## MgHfO3 (R3c, No. 161)
DFT-r2SCAN results
remark: without LO-TO splitting
highest optical phonon frequency at Γ: 762 cm-1

## ScCo2Zr (Fm-3m, No. 225)
HSE03 results
remark: without LO-TO splitting
highest optical phonon frequency at Γ: 251 cm-1